First-principles data

According to r2SCAN+U, Sr3GdCoO6 (R-3c) has an electron mass (in the ab plane) of 8.4 m_e and an electron mass (along c) of 6.1 m_e. According to r2SCAN meta-GGA, MnKO4 (#62) has an electron mass (along a) of 5.3 m_e, an electron mass (along b) of 9.2 m_e and an electron mass (along c) of 10 m_e. At the r2SCAN meta-GGA level, Hg2Cs2F7 (#2) shows an electron mass (at 20° from c) of 3.9 m_e, an electron mass (at 7° from a) of 15 m_e and an electron mass (at 3° from the normal to the ac plane) of 40 m_e. According to r2SCAN+rVV10, RaCdOTe (P63mc) has an electron mass (in the ab plane) of 0.17 m_e and an electron mass (along c) of 0.28 m_e.